Formula & Space group & Case & Method & Remark & Result \\
\hline
amorphous In-Ga-O with In:Ga = 1:1 & - & O atom (bonded to 1 In and 2 Ga; 3.45 Å from the defect) at an O vacancy holding one H (charge +1; as H on metal; the missing O was bonded to 1 In and 2 Ga; nearest metals Ga at 1.6 Å, In at 2.1 Å, Ga at 2.1 Å, In at 3.5 Å and Ga at 3.7 Å) & r2SCAN & such values missed their lab check; a learned potential made the glass & ¹⁷O quadrupole coupling C_Q (eQV_zz/h) 5.54 MHz; η$_Q$ 0.03 \\
Pd(001)/BaTiO$_3$(001)/SrRuO$_3$(001) capacitor, listed top to bottom, with SrO-ended SrRuO$_3$ and tetragonal P4mm BaTiO$_3$, in short circuit & - & 17 cation planes thick, ending in TiO2, cubic perovskite SrRuO3 and fcc Pd strained to fit the film, abrupt single-domain model, polarized away from the top interface, reached by spontaneous reversal from the opposite polarity, at the interface that the polarization points toward & r²SCAN+rVV10 & not checked against measurements & vertical distance between the outermost film cations and the electrode's surface plane 1.87 Å; Δz$_{buckling}$ (first electrode layer) 0.11 Å; Q$_{Bader}$/A of the electrode's nearer half 0.54 e/nm²; average net Bader charge of the outermost O in the film -1.32 e; height of the film's outermost O atom relative to its last cation plane -0.09 Å \\
amorphous In-Ga-Zn-O (In:Ga:Zn = 1:2:1) & - & Ga atom (bonded to 4 O; 3.15 Å from the defect) at interstitial H (charge -1; as H on metal; nearest metals Zn at 1.6 Å, Ga at 1.9 Å, Ga at 3.0 Å, Ga at 3.1 Å and Ga at 3.2 Å) & LAK on r²SCAN geometries & such values missed their lab check; a learned potential made the glass; usually not the lowest form at this charge & ⁷¹Ga quadrupolar coupling constant C_Q 22.9 MHz \\
ordered In$_{0.5}$Al$_{0.5}$P & P$\bar{4}$m2 & Cl at an interstitial site (Cl$_\text{i}$) & r²SCAN with HSE06 band edges & a lower state may be missing; a charge may not be stable & zero-phonon transition energy for hole capture by the q = -1 defect 1.44 eV; Franck-Condon shift d$_{FC}$ for capture of a hole by a center of charge -1 1.05 eV \\
amorphous In-Ga-O with In:Ga = 1:2 & - & O atom (bonded to 1 In and 2 Ga; 2.68 Å from the defect) at interstitial H (charge +1; as a hydroxyl; nearest metals Ga at 2.4 Å, Ga at 2.5 Å, In at 2.5 Å, Ga at 2.6 Å and In at 2.8 Å) & HSE06 on r²SCAN geometries & such values missed their lab check; a learned potential made the glass & ¹⁷O quadrupole coupling C_Q (eQV_zz/h) 5.78 MHz \\
the gas-phase oxidative addition NbHCp2 + Si2H6 → NbH(SiH3)2Cp2 & - & - & PBE0-D3(BJ)//ωB97X-D3(BJ) & the same calculation in ωB97M-V missed its lab check on transition metals' reaction enthalpies & H(products) − H(reactants) at 298 K -168.5 kJ mol⁻¹ \\
bare Si0.5Ge0.5(100), with buckled dimers (p(2×2)) & - & Ru atom (bonded to 8 C, and to Si and Ge of the surface) of intact adsorbed RuCp2, coverage 0.82 per nm² & r²SCAN+rVV10 & one random arrangement of the alloy; partly dissociated, with a bond stretched by over 18% & distance from Ru to its nearest bonded C neighbour 2.11 Å; d$_{max}$(Ru–C) 2.28 Å; interatomic distance of the Ru-Si bond (adsorbate to substrate) 2.50 Å; interatomic distance of the Ru-Ge bond (adsorbate to substrate) 2.57 Å; height above the topmost non-hydrogen atom of the adsorbate-free surface 1.6 Å \\
Al1 Ga1 Sb2 & P-4m2 & bismuth atom occupying an aluminum lattice site, an ordered alloy, with the pure elements as reservoirs & HSE06 & not checked against measurements & formation energy (E$_F$ = E$_g$/2) 2.02 eV; favored charge state for the Fermi level at the gap center 1 e; formation energy at the VBM for charge state +2 1.30 eV; formation energy at the VBM for charge state +1 1.48 eV; formation energy at the VBM for charge state 0 2.06 eV \\
C replacing N in a stack of amorphous HfO$_2$ and amorphous SiO$_2$ between TiN(001) electrodes, O excess 1.7 nm⁻² & - & in the electrode's outer plane at interface 1 (with the amorphous HfO2), at a site bonded to 5 Ti, 8.6×10¹³ per cm² & PBEsol & one site in one model; not checked against measurements & formation energy at the electrode Fermi level, referenced to graphite and molecular N$_2$ 2.35 eV \\
periclase (magnesium monoxide) & - & vacancy-mediated Ca diffusion on the Mg sublattice, path: the lowest for long-range travel, charge -2 & r2SCAN & not checked against measurements & lowest principal value of the elastic dipole difference, saddle point minus orientation-averaged ground state (positive = expansive) -7.0 eV; intermediate principal value of the saddle-point elastic dipole tensor relative to the orientation-averaged ground state (positive = expansive) -3.8 eV; largest principal value of the saddle-point elastic dipole tensor relative to the orientationally averaged ground-state dipole tensor (positive for lattice expansion) 20.0 eV \\
amorphous In-Ga-Zn-O (In:Ga:Zn = 4:1:1) & - & hydroxyl's O at interstitial H (charge -1; with two electrons trapped on metals) & r2SCAN & such values missed their lab check; a learned potential made the glass; some sites may ionize in a larger cell; some sites aren't minima in HSE06; most sites include a lasting rearrangement of the glass; most sites are probably less stable than at charge +1 & mean ¹⁷O abs(C_Q), 7 sites bonded to 3 In 5.47 MHz \\
tetragonal SrTiO3 & I4/mcm & W on Ti's site, charge +1, spin 1/2, about C1 symmetry, nucleus: Ti with 6 O at 1.88 to 2.03 Å, 3.95 Å from the atom with the most spin & PBEsol on HSE06 geometries & not checked against measurements; some of the distortion may be the host's own & nuclear quadrupole coupling constant C$_Q$ of ⁴⁷Ti -2.95 MHz \\
hydroxylated α-cristobalite SiO$_2$(101) (single silanols, 4.9 OH/nm²) & - & band of the umbrella of CH3 bonded to In (2 modes per cell) at the reacting site after the step Hf-O-H* + InMe3 → Hf-O-InMe2* + CH4 (earlier: HfCl4 binds at O-H and loses Cl as HCl, then H2O replaces the grafted group's Cl with OH, releasing HCl (three times)), 1.6 nm² supercell & rev-vdW-DF2 & not checked against measurements; the product may have lower forms & absolute IR intensity A per cell (E-field perpendicular to the surface) 0.1 km/mol \\
zincblende indium monophosphide & - & defect pair of a P-on-In antisite defect and O at the P position (P$_\text{In}$–O$_\text{P}$), charge +1, C3v symmetry, local vibrational mode: the highest of 7 found about its light atoms, 2-fold degenerate & HSE06 at r²SCAN's lattice & further local modes may be missing & vibrational wavenumber in the harmonic approximation using a cell with 64 sites and a single k point 439 cm-1 \\
4H-carborundum & P6$_3$mc & defect pair of N at an interstitial site and a Si-on-C antisite defect (N$_\text{i}$–Si$_\text{C}$), 4H polytype, charge +1, C1 symmetry, local vibrational mode: the 3rd highest of 5, in a phonon gap & r2SCAN & its lab check passed, but had no case like this & change in harmonic wavenumber when the defect's silicon-28 atom is replaced by silicon-30 -4.8 cm-1; isotopic shift Δω in the harmonic approximation (¹³C relative to ¹²C at a site 2.10 Å from the Si of the defect) -13.6 cm-1 \\
one Co atom coadsorbed with 0.25 monolayer of C on Rh(111) & - & - & transition-state theory on RPBE with PBEsol's prefactor & not checked against measurements; the added element's arrangement is assumed & single-path hopping rate in the most favourable direction at 25 °C 2.2e-12 s⁻¹; single-path hopping rate in the most favourable direction at 100 °C 1.9e-07 s⁻¹; single-path hopping rate in the most favourable direction at 250 °C 0.079 s⁻¹; single-path hopping rate in the most favourable direction at 400 °C 100 s⁻¹ \\
HfO2 & P21/c & cleavage through a sheet of interstitial H in the (-111) plane, baddeleyite structure, axes a < b < c, β = 100°, 4.57 H per nm² or 2 per primitive cell of the plane, neutral cell, cut between atomic planes 0.67 Å apart, with O outermost on both sides & r2SCAN & on a k-mesh that may miss the band edges & calculated band-gap energy at an unrelaxed cleavage opening of 0.25 Å 4.40 eV; calculated band-gap energy at an unrelaxed cleavage opening of 0.39 Å 4.26 eV; calculated band-gap energy at an unrelaxed cleavage opening of 0.45 Å 4.21 eV; calculated band-gap energy at an unrelaxed cleavage opening of 0.65 Å 4.04 eV; calculated band-gap energy at an unrelaxed cleavage opening of 0.9 Å 3.88 eV; calculated band-gap energy at an unrelaxed cleavage opening of 1.4 Å 3.66 eV \\
ZrO$_2$ (orthorhombic, Pca21, polar) with 3.12% of the anions replaced by Se & - & unstressed, Zr$_{32}$O$_{62}$Se$_2$ simulation cell, uniform polarization switching through a tetragonal intermediate structure & r²SCAN+rVV10 & not checked against measurements; the tetragonal structure is no minimum here, so the path may pass by others & energy offset of the reversed-polarization state from the starting state, without dopant migration 0.0 meV per formula unit; switched charge density along c divided by two (P$_s$) 62.9 μC/cm2 \\
amorphous In-Zn-O with In:Zn = 1:5 & - & In atom (with a share of the trapped electrons; neighbours O at 2.13, 2.22, 2.29 and 2.34 Å; nearest metal Zn at 2.55 Å; 1.93 Å from the defect) at an O vacancy with one H 4.0 Å away (charge -1; as H on metal; the missing O was bonded to 4 Zn; the metals nearest to the vacant site are In at 1.9 Å, Zn at 2.0 Å, Zn at 2.0 Å, Zn at 2.0 Å and In at 3.2 Å) & HSE06 ΔSCF on r²SCAN geometries & not checked against measurements; a learned potential made the glass; it may ionize in a larger cell; metals trap two of the electrons, and in HSE06 such forms are almost never as stable as charge +1; without the cell's charged background, about 0.2 eV higher per unit of positive charge & In 3d binding energy relative to the average for indium in the defect-free film -0.54 eV \\
Al2O3 on 4H-SiC(0001) & - & O atom (bonded to 2 Al at 1.74 to 1.79 Å with an angle of 116°; 3.2 Å from the defect's centre; 3.1 Å into the amorphous Al2O3 from the interface at the Si face (0001) of 4H-SiC) at an O vacancy (charge 0; 2.9 Å into the amorphous Al2O3 from the interface at the Si face (0001) of 4H-SiC) in a stack & r²SCAN ΔSCF on HSE06 geometries & atoms' shifts narrowly missed their lab check; one small model of the interface & O 1s binding energy shift relative to the average inside the defect-free amorphous Al$_2$O$_3$ -1.42 eV \\
Si(110), with one H on each top Si atom, then modified (added HF: 0.8 per nm²) & - & recoil ejection of F from the surface, kick along the outward normal to the F atom, which has 1 F-Si bond to the surface and is outermost, 1.25 nm² cell at 0 K & r2SCAN & - & F–Si distance (bond to the surface, before recoil) 1.62 Å; pre-recoil Bader charge Q$_B$ of the F that receives the kick -0.85 e \\
a-SiC:H with 42 at.% H (modeled as Si$_{40}$C$_{44}$H$_{60}$) & - & reaction Si-C + CH3OH → Si-OCH3 + H-C of one molecule with one Si-C bond, at one 1.86 Å bond picked as typical, with the attacked Si bonded to 1 H and 3 C, and the leaving C to 4 Si at angles of 95°, 104° and 109° to the bond, before the molecule comes & r²SCAN+rVV10 & the glass is a bond-switching model & net charge on the attacked Si by Bader partitioning 2.76 e; AIM charge on the departing carbon atom -2.66 e \\
antipolar orthorhombic HfO$_2$ (Pbca) with 3.12% N substitution on the anion sublattice and 1.56% compensating vacancies on the O sublattice & - & sharing the in-plane lattice of the polar phase's (111) film at -2% biaxial strain, in the orientation where its own energy is lowest, Hf$_{32}$O$_{61}$N$_2$ computational cell & HSE06 on r²SCAN+rVV10 geometries & not checked against measurements & energy of the highest filled state with respect to the polar Pca2_1 film's, with the anions as the alignment reference 0.11 eV; anion-aligned conduction band edge, with the polar Pca21 film's conduction band edge as zero -0.14 eV \\
product complex of the gas-phase ligand exchange MgCp2 + AlCl3 → MgCpCl + AlCpCl2 & - & 2S+1 = 1 & ωB97X-D3(BJ) & - & r_Al–C (bond formed during the reaction) 2.21 Å; MBO(Al–C) for the bond formed during the reaction 2.29 \\